With rev-vdW-DF2, we obtain for W(cyclo[CCHCHCHCH])Cp adsorbed on W(110) (remark: this method missed its lab check) a formation energy (reference species: W(s), CH4(g), H2(g)) of 8.27 eV. Calculations on an O vacancy near the interface of amorphous Al2O3 on amorphous In3GaZn2O8 (2.6 Å into the amorphous In3GaZn2O8 from interface 1, at a site bonded to 3 In + 1 Zn, Fermi level at the VBM of amorphous In3GaZn2O8, against O2 molecules) with HSE (remark: one site in one model; the defect moves or rebonds away from this site; a lower structure may be missing; not checked against measurements) yield a ΔHf (q = +2) of -0.95 eV. Calculations on CH3CHCH3 on the mixed nitrogen/titanium-terminated TiN (100) surface with optB88-vdW//rev-vdW-DF2 (remark: the same calculation in rev-vdW-DF2 missed its lab check) yield a ΔEf [CH4(g)/H2(g) reference] of 1.67 eV. Calculations on RuO adsorbed on Ru(0001) precovered with 3.9 O per nm² (1.02 nm² cell) with RPBE//rev-vdW-DF2 (remark: the same calculation in rev-vdW-DF2 missed its lab check on clean surfaces) yield a formation energy (reference species: Ru(s), H2O(g), H2(g)) of 1.95 eV and a weakening of adsorption relative to the clean surface (positive if weaker) of 0.74 eV. With RPBE, we obtain for the self-adatom on the (331) surface of face-centered cubic copper (ideal truncation of the bulk crystal) (remark: not checked against measurements) an E^f with respect to bulk of 0.28 eV. With r²SCAN, we obtain for interstitial H near the interface of amorphous ZrO2 on amorphous Al2O3 (0.6 Å into the amorphous Al2O3 from interface 1, bonded to 1 O at charge +1, bonded to 1 Al + 1 Zr at charge -1, Fermi level at the VBM of amorphous ZrO2, against H2 molecules) (remark: one site in one model; not checked against measurements) a ΔHf (q = +1) of -2.41 eV and a ΔHf (q = -1) of 3.64 eV. With DD-PBE0, we obtain for F occupying the oxygen site in amorphous 1:4:1 In-Ga-Zn oxide (on a threefold O site with Ga neighbors at 1.83, 1.87 and 1.97 Å in the pristine host, Fermi energy at the conduction band edge, with respect to ½F2 and ½O2) (remark: a learned potential made the glass; not checked against measurements; one site in one model) a charged-state formation energy (q = +1) of 0.41 eV. Calculations on one added water molecule (whole or as two hydroxyls) in amorphous In-Zn oxide (In:Zn = 1:5) (at a site beside a void where it rests at charge 0 as two hydroxyls, with O bonded to Zn at 1.94 Å, Zn at 1.98 Å, Zn at 2.30 Å, and O bonded to Zn at 1.97 Å, Zn at 2.16 Å, Zn at 2.22 Å, Fermi level at the conduction band minimum, against water vapour) with HISS (remark: a learned potential made the glass; not checked against measurements, and a related check on crystals missed; without dispersion; one site in one model) yield a charged-state formation energy (q = 0) of -0.80 eV.